DFT (PBEsol) gives BaLa2ZnS5 (space group I4/mcm, tetragonal) an energy of formation of -1.93 eV/atom.